Simulation summary

CaAu2Al (R-3m)
functional: r2SCAN
real part of the dielectric function at 633 nm: -9.4
absorptive part ε_2 of the complex permittivity for 633 nm light: 6.9

TmNiP (P6₃/mmc, no. 194)
functional: r2SCAN
real part of the dielectric function at 633 nm: -0.67
absorptive part ε_2 of the complex permittivity for 633 nm light: 17

La₂Mo₂C₃ (C2/m, no. 12)
functional: r2SCAN
real part of the dielectric function at 633 nm: -0.69
absorptive part ε_2 of the complex permittivity for 633 nm light: 15

RhAu₃Zn₇ (Cmcm, no. 63)
functional: r2SCAN
real part of the dielectric function at 633 nm: -14
absorptive part ε_2 of the complex permittivity for 633 nm light: 15

Sr2Cu4ZnGe3 (P-4m2)
functional: r2SCAN
real part of the dielectric function at 633 nm: -7.4
absorptive part ε_2 of the complex permittivity for 633 nm light: 13

Ru₃B (Cmcm, no. 63)
functional: r2SCAN
real part of the dielectric function at 633 nm: -12
absorptive part ε_2 of the complex permittivity for 633 nm light: 34

BaCaBi (I4/mmm, no. 139)
functional: r2SCAN+rVV10
real part of the dielectric function at 633 nm: 11
absorptive part ε_2 of the complex permittivity for 633 nm light: 6.8

Ag₃F (Pmm2, no. 25)
functional: r2SCAN
real part of the dielectric function at 633 nm: 0.75
absorptive part ε_2 of the complex permittivity for 633 nm light: 5.6

Zr2Ni3Sn2 (R3m)
functional: r2SCAN
real part of the dielectric function at 633 nm: 11
absorptive part ε_2 of the complex permittivity for 633 nm light: 17

HfPt₂Zn (I4/mmm, no. 139)
functional: r2SCAN
real part of the dielectric function at 633 nm: 9.6
absorptive part ε_2 of the complex permittivity for 633 nm light: 25

Pd₄Zn₃Al₂ (C2/m, no. 12)
functional: r2SCAN
real part of the dielectric function at 633 nm: -10
absorptive part ε_2 of the complex permittivity for 633 nm light: 9.9

Sc8Ru2Al (Imm2)
functional: r2SCAN
real part of the dielectric function at 633 nm: 4.6
absorptive part ε_2 of the complex permittivity for 633 nm light: 22

In₃Sb (Pmmm, no. 47)
functional: r2SCAN+rVV10
real part of the dielectric function at 633 nm: -38
absorptive part ε_2 of the complex permittivity for 633 nm light: 28

CaNiC2 (Amm2)
functional: r2SCAN
real part of the dielectric function at 633 nm: 9.4
absorptive part ε_2 of the complex permittivity for 633 nm light: 13

CaLaN (P4/nmm)
functional: r2SCAN+rVV10
real part of the dielectric function at 633 nm: -2.0
absorptive part ε_2 of the complex permittivity for 633 nm light: 5.7

CaHfRh (P4/nmm, no. 129)
functional: r2SCAN
real part of the dielectric function at 633 nm: -2.2
absorptive part ε_2 of the complex permittivity for 633 nm light: 16

Y8P3Te3S (R-3m)
functional: r2SCAN+rVV10
real part of the dielectric function at 633 nm: 2.7
absorptive part ε_2 of the complex permittivity for 633 nm light: 7.0

Ta₅Ga₁₃ (Cmmm, no. 65)
functional: r2SCAN
real part of the dielectric function at 633 nm: 18
absorptive part ε_2 of the complex permittivity for 633 nm light: 21

Ca₃Ag₉Al₂ (Immm, no. 71)
functional: r2SCAN
real part of the dielectric function at 633 nm: -17
absorptive part ε_2 of the complex permittivity for 633 nm light: 11

LaAuSi₃ (I4mm, no. 107)
functional: r2SCAN
real part of the dielectric function at 633 nm: 0.01
absorptive part ε_2 of the complex permittivity for 633 nm light: 28

LaNiAsN (P4/nmm, no. 129)
functional: r2SCAN
real part of the dielectric function at 633 nm: 8.2
absorptive part ε_2 of the complex permittivity for 633 nm light: 6.1

RbRhAs (P4/nmm, no. 129)
functional: r2SCAN+rVV10
real part of the dielectric function at 633 nm: 5.0
absorptive part ε_2 of the complex permittivity for 633 nm light: 5.0

Sr₂Au₃GaAl₄ (P4̄m2, no. 115)
functional: r2SCAN
real part of the dielectric function at 633 nm: -13
absorptive part ε_2 of the complex permittivity for 633 nm light: 16

Pr2Co2SiC (Immm)
functional: r2SCAN
real part of the dielectric function at 633 nm: 1.5
absorptive part ε_2 of the complex permittivity for 633 nm light: 18